Calculated properties

h-BN in P6_3/mmc, #194, carbon-for-nitrogen substitution complexed with a carbon-for-nitrogen substitution, at the measured lattice, charge +1, spin 1/2, about C2v symmetry, nucleus: B with 2 N at 1.42 to 1.44 Å and 1 C at 1.54 Å, 1.54 Å from the atom with the most spin, mean of 2 alike
functional: HSE
remark: in a test radical the isotropic part was over 25% off the all-electron value
smallest-magnitude principal value of the ¹¹B hyperfine tensor: -10.5 MHz
boron-11 HFC principal value (second largest in magnitude): -12.4 MHz
boron-11 HFC principal value (largest in magnitude): -12.5 MHz
part of the ¹¹B hyperfine constant a_iso due to core-electron spin polarization: 0.74 MHz

3C-SiC in F-43m, B on C's site next to B on Si's site, 3C polytype, charge -1, spin 1/2, about C3v symmetry, nucleus: B with 3 C at 1.70 Å, part of the defect, 2.06 Å from the atom with the most spin
functional: HSE
remark: in a test radical the isotropic part was over 25% off the all-electron value
smallest-magnitude principal value of the ¹¹B hyperfine tensor: -6.27 MHz
boron-11 HFC principal value (second largest in magnitude): -6.27 MHz
boron-11 HFC principal value (largest in magnitude): 46.6 MHz
part of the ¹¹B hyperfine constant a_iso due to core-electron spin polarization: -20.8 MHz

AlN, lithium-for-aluminum substitution complexed with a boron-for-aluminum substitution, charge 0, spin 1, about C1 symmetry, nucleus: B with 4 N at 1.61 to 1.66 Å, part of the defect, 1.61 Å from the atom with the most spin
functional: HSE
remark: in a test radical the isotropic part was over 25% off the all-electron value
smallest-magnitude principal value of the ¹¹B hyperfine tensor: -9.06 MHz
boron-11 HFC principal value (second largest in magnitude): -12.1 MHz
boron-11 HFC principal value (largest in magnitude): -13.2 MHz
part of the ¹¹B hyperfine constant a_iso due to core-electron spin polarization: 0.95 MHz